the reaction Mo(PhEt)2* + O* → Mo(cyclo[C(CHCH3)CHCHCHCHCH])(PhEt)* + OH* on Mo(110) precovered with 9.1 O per nm², 1.75 nm² cell, PhEt: ethylbenzene by harmonic transition-state theory on r2SCAN+rVV10//rev-vdW-DF2 (remark: the same calculation in rev-vdW-DF2 missed its lab check on clean surfaces' barriers; includes a transfer of charge that depends on the cell, and is probably overstated; may be too fast, as any rise to the separated fragments isn't counted) => 200 °C forward rate constant per site at unit coverages, log10(k/s⁻¹) -9.4, 300 °C forward rate constant per site at unit coverages, log10(k/s⁻¹) -5.6, 400 °C forward rate constant per site at unit coverages, log10(k/s⁻¹) -3.0
SiHCl₂* → SiHCl* + Cl* on Ru(0001) by harmonic transition-state theory on optB88-vdW//rev-vdW-DF2 (remark: the same calculation in rev-vdW-DF2 missed its lab check on barriers; the barrier may be far too high, as the path may not begin at the reactant's lowest pose) => 200 °C forward rate constant, log10(k/s⁻¹) 6.4, 300 °C forward rate constant, log10(k/s⁻¹) 7.5, 400 °C forward rate constant, log10(k/s⁻¹) 8.2, log10 of the reverse rate constant in s⁻¹ at 300 °C, per site at unit coverages 2.6
reaction Ir(EtCp)(chd)* + O* → Ir(cyclo[CH2CHCHCHCHCH])(EtCp)* + OH* on Ir(111), chd: 1,3-cyclohexadiene by harmonic transition-state theory on rev-vdW-DF2 (remark: this method missed its lab check on barriers) => 200 °C forward rate constant per site at unit coverages, log10(k/s⁻¹) 1.1, 300 °C forward rate constant per site at unit coverages, log10(k/s⁻¹) 3.4, 400 °C forward rate constant per site at unit coverages, log10(k/s⁻¹) 5.0, log10 of the reverse rate constant in s⁻¹ at 300 °C, per site at unit coverages -17.0